First-principles data

compound  system  theory  remark  result
hexagonal TaSi2(0001) slab  film 6.6 angstroms in thickness  DFT (PBE)  doubtful: it includes the strain energy of another functional's geometry  surface formation energy 2.31 J/m2
chalcopyrite AlCuS2(110) slab  film 9.4 angstroms in thickness  r2SCAN+D3(BJ)  -  valence band maximum below the vacuum level 5.70 eV